Calculated properties

At the PBE level, Fe2LiNaP2 (No. 99) (+1% biaxial strain in (001), no Poisson relaxation) shows a N(E) within ~0.2 eV of E_F of 0.430 states/eV per atom.
At the HSE06@PBE level, Ga2InP3 (No. 44) shows a computed band gap E_g of 1.8 eV.